Ir on Zr's site in monoclinic ZrO2 (space group P21/c) (charge -3) was studied in r²SCAN (remark: such values missed their lab check, which had only other elements), where its defect-induced change in the 3d binding energy of one zirconium atom 3.8 Å from the center of the defect (initial-state model, relative to the perfect crystal) equals -0.59 eV and its defect-induced change in the 3d binding energy of one zirconium atom 4.3 Å from the center of the defect (initial-state model, relative to the perfect crystal) equals -0.85 eV.